{"formula": "Ta3Ge4Si2", "sg": "C2", "case": "(001) surface, 13.4 Å film", "xc": "optB86b-vdW", "N(E) within ~0.2 eV of EF [states/eV per atom]": 0.631}
{"formula": "TiVGe2Si2", "sg": "C2", "case": "(100) surface, 8.3 Å film", "xc": "r²SCAN", "N(E) within ~0.2 eV of EF [states/eV per atom]": 0.589}
{"formula": "Ag", "case": "(111) film, about 9 Å thick, with Fe for the outermost Ag", "xc": "LDA", "N(E) within ~0.2 eV of EF [states/eV per atom]": 1.471, "spin polarization near the Fermi level [%]": -77.26, "highest spin moment of any atom [μB]": 2.977}
{"formula": "NbSSe", "sg": "No. 160", "case": "free-standing 2D crystal, number of layers: 2", "xc": "PBE+D3(BJ)", "N(E) within ~0.2 eV of EF [states/eV per atom]": 0.874}
{"formula": "WTiC2", "sg": "R-3m", "case": "(11-20) surface, 7.6 Å film", "xc": "GGA-PBE", "N(E) within ~0.2 eV of EF [states/eV per atom]": 0.506}
{"formula": "IrPtSi₂(010) surface", "sg": "No. 11", "case": "5.4 Å thin film", "xc": "PW91", "N(E) within ~0.2 eV of EF [states/eV per atom]": 0.437}
{"formula": "YFe2Si2", "sg": "I4/mmm", "case": "(100) surface, 3.9 Å film", "xc": "GGA-PBE", "remark": "doubtful", "N(E) within ~0.2 eV of EF [states/eV per atom]": 1.387}
{"formula": "PdS₅SeTa₂", "sg": "No. 8", "xc": "PBE+D3(BJ)", "remark": "doubtful: the k-mesh, or the interpolation on it, may be too coarse", "N(E) within ~0.2 eV of EF [states/eV per atom]": 0.145}
{"formula": "CN₂Ti₃(100) surface", "sg": "No. 11", "case": "10.5 Å thin film", "xc": "LDA", "N(E) within ~0.2 eV of EF [states/eV per atom]": 0.410}
{"formula": "InPt₄Sb", "sg": "No. 12", "xc": "GGA-PBEsol", "N(E) within ~0.2 eV of EF [states/eV per atom]": 0.394}
{"formula": "dhcp Co(0001) surface", "sg": "No. 194", "case": "13.9 Å thin film", "xc": "GGA-PBE", "N(E) within ~0.2 eV of EF [states/eV per atom]": 0.845, "spin polarization near the Fermi level [%]": -62.41, "highest spin moment of any atom [μB]": 1.723}
{"formula": "CoGe₂Ni(010) surface", "sg": "No. 26", "case": "17.8 Å thin film", "xc": "GGA-PBEsol", "N(E) within ~0.2 eV of EF [states/eV per atom]": 0.399}